An N vacancy with added F (charge +2; 1.4 Å into the Al0.25Ga0.75N from the interface at the Ga face (0001) of Al0.25Ga0.75N; nearest its centre are F at 0.0 Å, Al at 1.9 Å and Ga at 2.3 Å) in a stack of Al2O3 on Al0.25Ga0.75N(0001) was studied in PBEsol on HSE06 geometries (remark: atoms' shifts narrowly missed their lab check; one small model of the interface; the glass has partly ordered), where its initial-state contribution to the defect-induced N 1s binding-energy shift ΔEB, averaged over 2 atoms at a distance of 3.4 Å from the defect center equals 0.92 eV. Within PBEsol on HSE06 geometries, an N vacancy (charge -1; 3.2 Å into the amorphous Si3N4 from the interface; nearest its centre are Si at 0.8 Å, Si at 1.7 Å and Si at 2.3 Å) in a stack of Si3N4/Si(001) (remark: atoms' shifts narrowly missed their lab check; one small model of the interface) is found to have an initial-state N 1s core-level shift (CLS) in binding energy due to the defect for a single atom at 3.1 Å from its centre (lower in value of 2 inequivalent sites there) of -0.40 eV, a change in N 1s binding energy on introducing the defect (initial-state model, single atom, higher in value of 2 kinds of site 3.1 Å from the defect centre) of -0.24 eV, a defect-induced initial-state Si 2p core-level shift for one atom 3.2 Å from the defect center of -0.43 eV, a defect-induced initial-state N 1s core-level shift for one atom 3.2 Å from the defect center of -0.36 eV and a defect-induced initial-state N 1s core-level shift for one atom 3.4 Å from the defect center of -0.58 eV. A Ga dangling bond (backed by three N) with Si in place of the Ga (charge +1; spin moment 1 μB; 0.9 Å into the GaN from the interface at the Ga face (0001) of GaN; nearest its centre are Si at 0.0 Å, N at 1.8 Å and N at 1.8 Å) in a stack of SiO2 on the polar faces of GaN was studied in PBEsol on HSE06 geometries (remark: atoms' shifts narrowly missed their lab check; one small model of the interface), where its defect-induced ΔEB(N 1s) (initial state, averaged over 2 atoms 1.8 Å from the defect center, lower of 2 distinct values there) equals 0.94 eV, its change in N 1s binding energy on introducing the defect (initial-state model, single atom, higher in value of 2 kinds of site 1.8 Å from the defect centre) equals 1.06 eV, its initial-state Ga 2p chemical shift caused by the defect, mean over 4 atoms at d = 3.1 Å from the defect's centre, the 3rd highest of 3 groups there equals 0.59 eV, its mean defect-induced initial-state ΔEB(Ga 2p) over 2 atoms 3.1 Å from the defect's centre (2nd highest of 3 groups there) equals 0.66 eV, its initial-state Ga 2p BE shift due to the defect for the atom with the highest of 3 distinct values 3.1 Å from its center equals 0.75 eV and its defect-induced initial-state N 1s core-level shift for one atom 3.2 Å from the defect center equals 0.45 eV. Interstitial H (1.8 Å into the monoclinic HfO2(001) from the electrode's outer plane; nearest its centre are H at 0.0 Å, Ta at 1.9 Å and Hf at 2.0 Å) in a stack of monoclinic HfO2(001) between TaN(001) electrodes was studied in PBEsol on r²SCAN geometries (remark: atoms' shifts narrowly missed their lab check; one small model of the interface; the stack has a lower, rebuilt form), where its defect-induced initial-state N 1s core-level shift for one atom 2.8 Å from the defect center equals 0.09 eV, its defect-induced initial-state O 1s core-level shift for one atom 2.8 Å from the defect center equals -0.01 eV, its defect-induced initial-state O 1s core-level shift for one atom 2.9 Å from the defect center equals 0.10 eV, its defect-induced initial-state N 1s core-level shift for one atom 3.0 Å from the defect center equals -0.16 eV, its defect-induced initial-state O 1s core-level shift for one atom 3.1 Å from the defect center equals 0.02 eV and its defect-induced initial-state O 1s core-level shift for one atom 3.2 Å from the defect center equals 0.12 eV. Within PBEsol on HSE06 geometries, interstitial H (charge +1; at the interface; nearest its centre are H at 0.0 Å, N at 1.0 Å and O at 2.3 Å) in a stack of nitrided SiO2 film on a 4H-SiC(11-20) substrate (remark: atoms' shifts narrowly missed their lab check; one small model of the interface) is found to have a defect-induced initial-state N 1s core-level shift for one atom 1.0 Å from the defect center of 2.48 eV, a defect-induced initial-state O 1s core-level shift for one atom 2.3 Å from the defect center of 0.72 eV, an initial-state Si 2p core-level shift (CLS) in binding energy due to the defect for a single atom at 2.4 Å from its centre (lower in value of 2 inequivalent sites there) of 0.89 eV, a mean initial-state Si 2p core-level shift (CLS) in binding energy due to the defect for 2 atoms at 2.4 Å from its centre (higher in value of 2 inequivalent sets there) of 0.96 eV, a defect-induced initial-state O 1s core-level shift for one atom 2.5 Å from the defect center of 0.67 eV and a defect-induced initial-state O 1s core-level shift for one atom 2.8 Å from the defect center of 0.69 eV.